Simulation summary

## tetragonal SrPtAl₂Si in #107, (1 0 0) surface plane, 12.6 Å film
SCAN+rVV10 results
work function: 4.0 eV

## orthorhombic Ti₂Zn₅Si in #55, (1 0 0) surface plane, 10.9 Å film
rev-vdW-DF2 results
work function: 3.6 eV

## trigonal La₂Pd₆Sn in #164, (101̄1) surface plane, 11.6 Å film
r²SCAN+D3(BJ)-ATM results
work function: 2.7 eV

## tetragonal ZrPd₇As₂ in #139, (1 0 0) surface plane, 6.1 Å film
r²SCAN results
work function: 4.5 eV

## tetragonal RuNi₄Ga₅ in #123, (1 1 0) surface plane, 6.2 Å film
r²SCAN-L results
work function: 4.7 eV

## Ru₂Si, film, in (010) orientation,, about 8 Å thick, with Co for the outermost Ru
HSE results
remark: doubtful
work function: 4.3 eV

## orthorhombic YNiGa₂ in #63, (0 0 1) surface plane, 9.9 Å film
GGA-PBEsol results
work function: 4.2 eV

## monoclinic SrPt₂InSb in #11, (0 1 0) surface plane, 9.0 Å film
HSE results
work function: 3.8 eV

## rhombohedral TaRu₃ in #166, (0001) surface plane, 8.8 Å film
HSE results
work function: 4.5 eV

## HgGaTeI, neutral antisite mercury on the iodine sublattice in a sheet, 36-atom cell
BLYP results
remark: doubtful
work function: 4.0 eV

## BaAu3Ge, (100) film, about 12 Å thick (on the ordered crystal's own axes)
HSE results
work function: 3.8 eV

## SrCoZnP in P4/nmm, (101) surface, 7.0 Å film
r²SCAN results
work function: 3.0 eV

## orthorhombic VNiGe in #62, (0 0 1) surface plane, 7.0 Å film
GGA-PBEsol results
work function: 4.5 eV

## WCoPt2 in I4/mmm, (100) surface, 3.8 Å film
r²SCAN+rVV10 results
work function: 5.2 eV

## calcium-intercalated graphite (CaC₆), (101̄0) surface plane, 5.0 Å film
HSEsol results
work function: 3.5 eV

## tetragonal Nb₂Ni in #140, (1 0 0) surface plane, 6.2 Å film
HSEsol results
work function: 3.5 eV